Calculated properties

- Ti5WC5 (C2/m, No. 12): r2SCAN electric field gradient Vzz at W -6.07 ×10²¹ V/m², quadrupole asymmetry parameter for tungsten 0.89
- CrNi9Si2 (P4/mmm, No. 123): r2SCAN electric field gradient Vzz at Cr 2.08 ×10²¹ V/m², quadrupole asymmetry parameter for chromium 0.00, size of the Cr NMR quadrupolar coupling CQ 7.55 MHz, maximum chromium nuclear quadrupole resonance (NQR) frequency 3.77 MHz, electric field gradient Vzz at Si -0.02 ×10²¹ V/m²
- LaIrIn (P-62m, No. 189): r2SCAN electric field gradient Vzz at La 5.84 ×10²¹ V/m², quadrupole asymmetry parameter for lanthanum 0.83, size of the La NMR quadrupolar coupling CQ 29.1 MHz, maximum lanthanum nuclear quadrupole resonance (NQR) frequency 5.77 MHz, electric field gradient Vzz at In 5.41 ×10²¹ V/m², quadrupole asymmetry parameter for indium 0.13
- Zr2N (P-3m1, No. 164): r2SCAN electric field gradient Vzz at Zr -0.42 ×10²¹ V/m², quadrupole asymmetry parameter for zirconium 0.00, size of the Zr NMR quadrupolar coupling CQ 1.77 MHz, maximum zirconium nuclear quadrupole resonance (NQR) frequency 0.532 MHz, electric field gradient Vzz at N -0.30 ×10²¹ V/m², quadrupole asymmetry parameter for nitrogen 0.00
- Ba2NiSi3 (Fmmm, No. 69): r2SCAN electric field gradient Vzz at Ni 4.76 ×10²¹ V/m², quadrupole asymmetry parameter for nickel 0.12, size of the Ni NMR quadrupolar coupling CQ 18.7 MHz, maximum nickel nuclear quadrupole resonance (NQR) frequency 9.35 MHz
- LiBaScCl6 (P-31c, No. 163): r2SCAN+rVV10 electric field gradient Vzz at Cl 4.88 ×10²¹ V/m², quadrupole asymmetry parameter for chlorine 0.47, size of the Cl NMR quadrupolar coupling CQ 9.64 MHz, maximum chlorine nuclear quadrupole resonance (NQR) frequency 5.00 MHz
- SrAl3(BO3)4 (R32, No. 155): r2SCAN electric field gradient Vzz at Sr -2.85 ×10²¹ V/m², quadrupole asymmetry parameter for strontium 0.00, size of the Sr NMR quadrupolar coupling CQ 21.0 MHz, maximum strontium nuclear quadrupole resonance (NQR) frequency 3.50 MHz, electric field gradient Vzz at Al 1.26 ×10²¹ V/m², quadrupole asymmetry parameter for aluminum 0.02
- Ni2HfAl (P63/mmc, No. 194): r2SCAN electric field gradient Vzz at Ni -3.26 ×10²¹ V/m², quadrupole asymmetry parameter for nickel 0.00, size of the Ni NMR quadrupolar coupling CQ 12.8 MHz, maximum nickel nuclear quadrupole resonance (NQR) frequency 6.39 MHz, electric field gradient Vzz at Hf -17.6 ×10²¹ V/m², quadrupole asymmetry parameter for hafnium 0.00
- black dioptase (copper metasilicate): r2SCAN electric field gradient Vzz at Cu -6.99 ×10²¹ V/m², quadrupole asymmetry parameter for copper 0.07, size of the Cu NMR quadrupolar coupling CQ 37.2 MHz, maximum copper nuclear quadrupole resonance (NQR) frequency 18.6 MHz, electric field gradient Vzz at Si 1.29 ×10²¹ V/m², quadrupole asymmetry parameter for silicon 0.84
- KNaZnCl4 (P21/m, No. 11): r2SCAN+rVV10 electric field gradient Vzz at K -1.14 ×10²¹ V/m², quadrupole asymmetry parameter for potassium 0.29, size of the K NMR quadrupolar coupling CQ 1.67 MHz, maximum potassium nuclear quadrupole resonance (NQR) frequency 0.845 MHz, electric field gradient Vzz at Na -0.42 ×10²¹ V/m², quadrupole asymmetry parameter for sodium 0.93
- K2ZrSi3O9 (P63/m, No. 176): r2SCAN electric field gradient Vzz at K 2.80 ×10²¹ V/m², quadrupole asymmetry parameter for potassium 0.00, size of the K NMR quadrupolar coupling CQ 4.08 MHz, maximum potassium nuclear quadrupole resonance (NQR) frequency 2.04 MHz, electric field gradient Vzz at Zr -1.46 ×10²¹ V/m², quadrupole asymmetry parameter for zirconium 0.00
- YScCu4 (Immm): r2SCAN electric field gradient Vzz at Y -3.36 ×10²¹ V/m², quadrupole asymmetry parameter for yttrium 0.45, electric field gradient Vzz at Sc 1.23 ×10²¹ V/m², quadrupole asymmetry parameter for scandium 0.91, size of the Sc NMR quadrupolar coupling CQ 6.53 MHz, maximum scandium nuclear quadrupole resonance (NQR) frequency 1.27 MHz
- Ba2AtBrF2 (P4mm, No. 99): r2SCAN+rVV10 electric field gradient Vzz at F 0.73 ×10²¹ V/m², quadrupole asymmetry parameter for fluorine 0.49
- Ti2Rh3Pt3 (Pmmm, No. 47): r2SCAN electric field gradient Vzz at Ti 0.04 ×10²¹ V/m², quadrupole asymmetry parameter for titanium 0.69, size of the Ti NMR quadrupolar coupling CQ 0.242 MHz, maximum titanium nuclear quadrupole resonance (NQR) frequency 0.049 MHz
- C21H25NO6 (P1): r2SCAN+rVV10 electric field gradient Vzz at N -9.25 ×10²¹ V/m², quadrupole asymmetry parameter for nitrogen 0.24, size of the N NMR quadrupolar coupling CQ 4.57 MHz, maximum nitrogen nuclear quadrupole resonance (NQR) frequency 3.70 MHz
- C3HClS3 (P21/c, No. 14): r2SCAN+rVV10 electric field gradient Vzz at H 2.85 ×10²¹ V/m², quadrupole asymmetry parameter for hydrogen 0.07, size of the H NMR quadrupolar coupling CQ 0.197 MHz, maximum hydrogen nuclear quadrupole resonance (NQR) frequency 0.151 MHz, electric field gradient Vzz at Cl 37.9 ×10²¹ V/m², quadrupole asymmetry parameter for chlorine 0.07